Calculations on ordered Hg$_{0.25}$Zn$_{0.75}$S (Pmn2$_{1}$, No. 31) with r2SCAN+rVV10 yield an enthalpy of formation of -0.78 eV/atom.